Calculated properties

vanadium trialuminide (space group I4/mmm), D0₂₂, [110] uniaxial-stress tension (transverse and shear stresses zero) / r2SCAN meta-GGA / ΔV/V0 at 15% tensile strain 11.0 % / ΔV/V0 at 17.5% tensile strain 12.5 % / ΔV/V0 at 20% tensile strain 13.8 % / ΔV/V0 at 22.5% tensile strain 14.6 %
amorphous gallium zinc oxide with an atomic Ga:Zn ratio of 1:5, metal with a share of the trapped electrons at an O vacancy holding one H (charge -1; with two electrons trapped on metals) / HSE06 ΔSCF on r2SCAN geometries (remark: not checked against measurements; a learned potential made the glass; some sites may ionize in a larger cell; some sites aren't minima in HSE06; most sites are probably less stable than at charge +1) / 1σ spread of the Zn 2p core-level binding-energy shift over 31 sites where that atom is Zn 0.35 eV
ZnTe (space group F-43m), Sr on Zn's site / HSE06 hybrid DFT / d_min(Sr–Te), q = +2 3.26 Å / strontium displacement from the lattice site in the +2 charge state 1.35 Å / d_min(Sr–Te), q = 0 2.99 Å / strontium displacement from the lattice site in the 0 charge state 1.75 Å
β-Si3N4(0001) with NH2 and NH coverages of 6.0 and 6.0 nm⁻², band of the bend of CH bonded to two C and Ru (mixed with the C-C stretch of CH bonded to two C and Ru; the 3rd highest in wavenumber of 4 such; 2 modes per cell) at the reacting site after the step N-H* + RuCp2 → N-Ru(C5H5)* + CpH, simulation cell of 1.5 nm² / r2SCAN+rVV10 (remark: not checked against measurements; the product may have lower forms) / IR intensity per cell with the field normal to the surface 9.4 km/mol
beta-gallia (space group C2/m), Se at the O position, O site with 3 Ga ligands, mean bond length 1.91 Å, net spin moment 0 μB when the charge is +2 and 1 μB when it is +1 / r2SCAN meta-GGA (remark: a lower electronic state was found; one charge is never the lowest (negative U); one vibration describes it poorly; from an extrapolated curve; such barriers missed their lab check, and real ones can be far lower) / classical thermal barrier for electron capture from the 1D configuration-coordinate model, starting charge state +2 0.00 eV / Marcus activation energy for electron capture by the defect in charge state +2 0.01 eV
(-111)-oriented monoclinic HfO2 after surface hydroxylation (2.3 × 10¹⁴ terminal and 2.3 × 10¹⁴ bridging OH groups/cm²), S atom (bonded to 3 F, and to O of the surface) of intact adsorbed SF4, θ = 0.76 nm⁻² / r2SCAN on r2SCAN+rVV10 geometries (remark: partly dissociated, with a bond stretched by over 18%; at best metastable, as a reacted form is lower; less sure, as electrons probably drifted into a level that the hole pulls down) / Bader charge on core-ionised S, counting the hole's positive charge 2.07 e / increase in the adsorbate's Bader electron population with the core hole (an overestimate of the charge transfer) 0.48
amorphous In-Ga oxide (In:Ga = 1:5), O atom (bonded to 3 Ga at 1.86 to 2.09 Å), defect-free, quenched sample 3 / LAK on r2SCAN geometries (remark: such values missed their lab check; a learned potential made the glass) / ¹⁷O quadrupolar coupling constant C_Q 3.47 MHz
gaseous Co(CO)2(py), name: dicarbonyl(pyridine)cobalt / ωB97M-V//ωB97X-D3(BJ) (remark: not checked against measurements) / first adiabatic ionization energy 5.37 eV
plasma-free thermal ALD of IrAl with Ir(acac)(CO)2, Al(CH3)2Cl and H2 dosed in that order onto the (110) face of IrAl terminated by both aluminum and iridium, doses: 10 Pa for 2 s then 100 Pa for 10 s then 100 Pa for 10 s, with 5 s purges, acac: acetylacetonate / a mean-field microkinetic model on rev-vdW-DF2 (worse than guessing on published processes) (remark: this model missed its lab check; growth from the precursor alone may be false; the model has no sink for the precursor's carbon, so any that stays limits growth; some by-products' volatility is assumed; no growth of IrAl, with solid Al2O3 favoured; that may be false, as this functional puts deposition too far uphill; not yet steady) / net growth per cycle (GPC) of Al at 100 °C 0.00 atoms/nm² / net growth per cycle (GPC) of Ir at 100 °C 0.00 atoms/nm²
gaseous AlMe2(iBu), name: isobutyldimethylaluminium / binary-encounter-Bethe (BEB) theory on G0W0 levels//ωB97X-D3(BJ) (remark: not checked against measurements) / 70 eV total electron ionisation (EI) cross-section 22.0 Å² / 100 eV total electron ionisation (EI) cross-section 21.0 Å² / 200 eV total electron ionisation (EI) cross-section 16.2 Å² / 500 eV total electron ionisation (EI) cross-section 9.29 Å² / 1000 eV total electron ionisation (EI) cross-section 5.57 Å²
bond scission in N(CH3)2* yielding CH3NCH2* + H* on Si-terminated NbSi2(10-12) after adsorption of an additional 13.7 Si atoms nm⁻², A = 1.53 nm² / optB88-vdW//rev-vdW-DF2 (remark: not checked against measurements; the surface itself rearranges; the layer rearranges into a higher form than its reference, and a lower one may exist; the layer rearranges into a lower form than its reference; the layer has a lower arrangement that the search missed) / ΔE of reaction with adsorbates at infinite separation -0.01 eV
Rh(acac)(CO)2/HCOOH thermal ALD process for Rh on Rh(100), doses: 10 Pa for 2 s then 100 Pa for 10 s, with 5 s purges, acac: acetylacetonate / a mean-field microkinetic model on rev-vdW-DF2 (worse than guessing on published processes) (remark: this model missed its lab check; the model has no sink for the precursor's carbon, so any that stays limits growth; saturation is unsure, as dense layers rebuild the surface; no growth of Rh, with solid C favoured; that may be false, as this functional puts deposition too far uphill) / net growth per cycle (GPC) of Rh at 100 °C 0.00 atoms/nm² / net growth per cycle (GPC) of Rh at 200 °C 0.00 atoms/nm²
an extra Co atom in amorphous GeO2, Fermi level at mid-gap / DD-PBE0 on r2SCAN geometries (remark: not checked against measurements; a learned potential made the glass) / stable charge state q 2 e
silicon nitride wet-etch step in which aqueous H3O⁺ breaks the Si-N bond of the model cluster Si(NH2)3-NH2 by acid hydrolysis, microsolvated by 2 extra waters, 1 mol/L etchant, associative route / ωB97M-V/C-PCM//B3LYP-D4 (remark: this method missed its lab check) / Gibbs free energy of association of the separated reactants into the reactant complex at 25 °C -38.2 kJ mol⁻¹ / ΔG of TS1 for Si-O bond formation at 25 °C with respect to the separate reactants -31.0 kJ mol⁻¹ / Gibbs free energy of the first intermediate (adduct) relative to the separated reactants at 25 °C -39.2 kJ mol⁻¹ / Gibbs energy ΔG at 25 °C of transition state 2 (3 hydrogen transfers) referenced to infinitely separated reactants -26.2 kJ mol⁻¹ / free energy of intermediate 2 (an adduct) with respect to the isolated reactants at 25 °C -109.5 kJ mol⁻¹ / ΔG(separated reactants → Si-N cleavage TS3) at 25 °C -79.1 kJ mol⁻¹
reaction AlH3(N(CH3)3)* → AlH2(N(CH3)3)* + H* on Al-terminated θ-CuAl2(001) precovered with 1.1 iPr-amd per nm², 1.83 nm² cell, iPr-amd: N,N'-diisopropylacetamidinate / harmonic transition-state theory on rev-vdW-DF2 (remark: this method missed its lab check on clean surfaces' barriers; the saddle is mainly another motion than the bond's breaking; may be too fast, as any rise to the separated fragments isn't counted) / base-10 logarithm of the forward reaction rate constant in s⁻¹ at 200 °C 7.7 / base-10 logarithm of the forward reaction rate constant in s⁻¹ at 300 °C 8.7 / base-10 logarithm of the forward reaction rate constant in s⁻¹ at 400 °C 9.5 / log10(sr) at 300 °C, with sr the reactive sticking coefficient without blocking by the layer 0.0
wurtzite-type ZnO with beryllium substituted on 25% of the cation sites, biaxially strained (+3%) (0001) film, single Zn36Be12O48 SQS, coherent polarization reversal through the layered hexagonal phase / DFT-LDA (remark: not checked against measurements) / polarization switching barrier 172.5 meV per formula unit / energy difference between the reversed and initial states at fixed dopant positions -2.4 meV per formula unit / c-axis spontaneous polarization, half the polarization change on switching 83.1 μC/cm²
clean Pt(111), ordered monolayer of the phosphonic acid C6H2F5O3P (R-PO(OH)2 → RPO3H* + ½ H2, R = pentafluorophenyl), coverage 3 molecules nm⁻², 1 per surface cell / optB88-vdW on rev-vdW-DF2 geometries (remark: not checked against measurements) / reaction energy per molecule relative to the uncoated surface and gas-phase molecules (negative = favorable) -1.27 eV
an intermediate of the gas-phase ligand exchange Hf(N(CH3)2)4 + AlH(CH3)2 → HfH(N(CH3)2)3 + Al(N(CH3)2)(CH3)2, singlet, with both the old and the new bonds / PBE0-D3(BJ)//ωB97X-D3(BJ) (remark: not checked against measurements) / 298 K enthalpy referenced to the isolated reactants -160.3 kJ mol⁻¹
NbN (space group P-6m2), Cd migration by the vacancy mechanism, on N's site, paired with a vacancy of N / optB86b-vdW on r2SCAN geometries (remark: not checked against measurements; a structure wasn't relaxed in its final electronic state) / solute–vacancy binding energy (positive = attractive) 0.73 eV
reaction IrCp(CO)2* → Ir(CO)2* + (Cp)* on Ir(211) precovered with 5.5 H per nm², A = 1.82 nm² / harmonic transition-state theory on optB88-vdW//rev-vdW-DF2 (remark: the same calculation in rev-vdW-DF2 missed its lab check on clean surfaces' barriers; an adsorbate's ring lies on the surface, and has nearly left its metal; the saddle is mainly another motion than the bond's breaking; may be too fast, as any rise to the separated fragments isn't counted) / base-10 logarithm of the forward reaction rate constant in s⁻¹ at 200 °C 11.7 / base-10 logarithm of the forward reaction rate constant in s⁻¹ at 300 °C 11.9 / base-10 logarithm of the forward reaction rate constant in s⁻¹ at 400 °C 12.1
magnesia (space group Fm-3m), complex formed by Na at the Mg position and a vacant Mg site, charge -1, spin 1, about C2v symmetry, nucleus: O with 5 Mg at 2.02 to 2.07 Å, 3.08 Å from the atom with the most spin, mean of 2 alike / r2SCAN on HSE06 geometries / ¹⁷O CQ 0.96 MHz / Voronoi atomic spin population ρ 0.102 electrons
gas-phase oxidative addition of SiHCl3 to NiCl2 to form NiH(SiCl3)Cl2 / r2SCAN-D4 on a saddle from the learned potential OrbMol-v2 (remark: not checked against measurements; DFT didn't confirm this saddle; a far lower saddle may exist) / transition-state electronic energy relative to the separated reactants (quintet path, step 1 of 2) 406.7 kJ/mol / transition-state electronic energy relative to the separated reactants (quintet path, step 2 of 2) 354.3 kJ/mol
amorphous In-Ga-Zn oxide (In:Ga:Zn = 1:4:1), O atom (bonded to 3 Ga at 1.83 to 1.96 Å), defect-free, quenched sample 4 / LAK on r2SCAN geometries (remark: such values missed their lab check; a learned potential made the glass) / ¹⁷O quadrupolar coupling constant C_Q 6.09 MHz
hydroxylated α-Al2O3(0001), with 15.3 bridging OH per nm², band of the bend of OH bonded to two Al (the highest in wavenumber of 3 such; one mode per cell) at the reacting site after the step O-H* + O-MoF5* → (O)2MoF4* + HF (earlier: MoF6 binds at O-H and loses F as HF), 1.4 nm² cell / r2SCAN+rVV10 (remark: such values missed their lab check in r2SCAN+rVV10; the product may have lower forms) / harmonic vibrational wavenumber ν̃ 1058 cm⁻¹ / harmonic band position after H → D exchange 797 cm⁻¹